DFT results

r2SCAN with HSE06's shift gives amorphous Al46Hf28Si20La6 oxide (remark: a learned potential made the glass) a calculated Tauc gap of 6.042 eV and a refractive index at 633 nm of 1.789.
r2SCAN with HSE06's shift predicts that amorphous Ge34Ti34Ta32 oxide (remark: a learned potential made the glass) has a calculated Tauc gap of 4.465 eV and a refractive index at 633 nm of 2.000.
r2SCAN with HSE06's shift predicts that glassy Bi0.65Ta0.22W0.13O1.915 (remark: a learned potential made the glass) has a calculated Tauc gap of 3.678 eV and a refractive index at 633 nm of 2.341.
r2SCAN with HSE06's shift predicts that glassy B0.4Si0.37Al0.23O1.685 (remark: a learned potential made the glass) has a calculated Tauc gap of 7.351 eV and a refractive index at 633 nm of 1.495.
r2SCAN with HSE06's shift gives glassy As20Ge34Se46 (remark: a learned potential made the glass; this method failed a lab check: Tauc gap, between like materials) a calculated Tauc gap of 1.080 eV.
r2SCAN with HSE06's shift gives glassy Ta0.58Ge0.3Zr0.12O2.29 (remark: a learned potential made the glass) a calculated Tauc gap of 4.781 eV and a refractive index at 633 nm of 1.971.
r2SCAN with HSE06's shift predicts that glassy Hf0.64Si0.22Zr0.14O2 (remark: a learned potential made the glass) has a calculated Tauc gap of 5.417 eV and a refractive index at 633 nm of 1.988.
r2SCAN with HSE06's shift gives glassy Hf0.69La0.17Al0.14OxNy (N/(N+O) = 0.27) (remark: a learned potential made the glass) a calculated Tauc gap of 3.748 eV and a refractive index at 633 nm of 2.211.